| formula | space group | method | heat of formation [eV atom⁻¹] |
|---|---|---|---|
| CaPt2In | Pmma | DFT (r2SCAN) | -0.79 |